Crystal & Space group & Case & Functional & Remark & Result \\
\hline
polar orthorhombic (Pca21) Hf0.5Zr0.5O2 with La on 6.25% of the cation sites and compensating vacancies on 1.56% of the O sites & - & (001) film at +1% biaxial strain, one quasi-random Hf15Zr15La2O63 cell, uniform polarization reversal with oxygen crossing the cation planes, through Pbcm & r²SCAN+rVV10 & - & volume per cation at the transition state 33.84 Å³; theoretical band-gap energy (at the transition state) 3.9 eV \\
clean Ru(0001) surface & - & reaction HfCl4 → HfCl3* + Cl* at a full inhibitor layer of N,N-dimethylaniline (bound by PhNMe2 → C8H10N* + ½ H2; 1.9 per nm²), 1.57 nm² cell & r²SCAN+rVV10 & not checked against measurements; the inhibitors move aside, over an unknown barrier; the top may be a constrained point on the way into the layer & transition-state level, with the zero of energy at the separated reactants 0.88 eV; inhibitor-induced shift in transition-state energy (inhibited minus uninhibited surface, each at its best site) 3.70 eV \\
amorphous In-Ga-Zn oxide (In:Ga:Zn = 2:1:1) & - & In atom (bonded to 5 O and 1 H; to 6 O without the defect; 2.29 Å from the defect) at an O vacancy holding one H (charge +1; as H on metal; the missing O was bonded to 3 In and 1 Zn; nearest metals In at 1.9 Å, In at 2.2 Å, In at 2.3 Å, Ga at 3.5 Å and Zn at 3.5 Å) & r2SCAN meta-GGA & such values missed their lab check, which had only other elements; a learned potential made the glass; includes a lasting rearrangement of the glass & ¹¹⁵In quadrupolar coupling constant C_Q 281 MHz; asymmetry parameter η of the electric field gradient tensor 0.58 \\
gas-phase dissociation GeH3(OMe)⁻ → GeH3⁻ + OCH3 & - & - & ωB97M-V//ωB97X-D3(BJ) & not checked against measurements; the ion is at best metastable & 0 K dissociation energy 1.33 eV \\
Sb in place of one Si atom 3.1 Å below the Ni-terminated δ-Ni2Si(100) surface & - & axes b < a < c & RPBE on rescaled rev-vdW-DF2 geometries & the same calculation in rev-vdW-DF2 missed its lab check on pure metals; the clean slab may be magnetic & substitution energy of Sb for Si (Sb referenced to gas-phase SbH3 minus 3/2 H2, Si to solid Si) 0.80 eV \\
single Ir adatom on the Rh(111) surface & - & - & transition-state theory on PBEsol & the same calculation in r2SCAN+rVV10 missed its lab check on barriers; functionals disagree on its spin & per-path rate constant for hopping in the lowest-barrier direction at 25 °C 3.7e+08 s⁻¹; per-path rate constant for hopping in the lowest-barrier direction at 100 °C 2.1e+09 s⁻¹; per-path rate constant for hopping in the lowest-barrier direction at 250 °C 1.5e+10 s⁻¹; per-path rate constant for hopping in the lowest-barrier direction at 400 °C 4.6e+10 s⁻¹ \\
RuAl & Pm-3m & randomly placed Al vacancies, 11.8 per 100 lattice sites, or 24% of the Al sites & DFT (PBEsol) & run without spin, though such a defect may be magnetic & DOS at EF 0.87 states/(eV atom) \\
Si(111) surface with each topmost Si atom bonded to one H atom & - & etch step (*Si)SiH3 + HF(g) + H2O(g) → *SiH + H2O(g) + SiH3F(g) (HF breaking the last Si-Si back bond, with H2O as the proton's relay), 1.15 nm² cell & transition-state theory on HSE06-D3(BJ)//r²SCAN+rVV10 & r2SCAN+rVV10 missed its lab check on barriers & decadic logarithm of the barrier-crossing rate constant in s⁻¹ from the adsorbed state at 25 °C -13.7; decadic logarithm of the barrier-crossing rate constant in s⁻¹ from the adsorbed state at 250 °C -4.0; decadic logarithm of the barrier-crossing rate constant in s⁻¹ from the adsorbed state at 600 °C 1.1 \\